Calculated properties

| Compound | Symmetry | Case | Theory | Remark | Result |
|---|---|---|---|---|---|
| B4N2PSb | Cm | - | r²SCAN+rVV10 | - | density of states within about 0.2 eV of the Fermi energy 0.120 states/eV per atom |
| Pd2AuTe6 | P-31c | - | r2SCAN meta-GGA | - | calculated VBM–CBM gap 0.00 eV |
| AgPtAu6 | I4/mmm | - | r2SCAN meta-GGA | - | mean atomic volume 17.2 Å^3/atom |
| CsNa2P | R3m | - | r2SCAN meta-GGA | - | calculated minimum direct energy gap 0.424 eV |
| Sn3Ge | I-42d | - | rVV10 | - | formation energy from the elements 0.08 eV per atom |
| Mg8SSe7 | P3m1 | - | PET-OMat-S (machine-learned potential) | - | mean atomic volume 26.4 Å^3/atom |
| RuNiCuAl | P4mm | - | DFT (PBEsol) | doubtful | c lattice constant 6.534 Å |
| RbScS2 | P6_3/mmc | lattice parameters set to CsScS2 values | DFT-LDA | - | effective mass of electrons 0.62 m0 |
| NbCo6Ti5 | Cmmm | - | r2SCAN meta-GGA | - | electron spin polarization in an energy window around EF 66.94 %; max. atomic spin moment ms 1.456 μ_B |
| Hf3VCo2Ge3 | Amm2 | - | r2SCAN meta-GGA | - | bulk modulus B0 175 GPa |
| RbCuF6 | R-3 | - | DFT (PBEsol) | - | mean atomic volume 14.7 Å^3/atom |
| rubidium oxide | R-3m | - | DFT (PBEsol) | doubtful | νH 0.255 |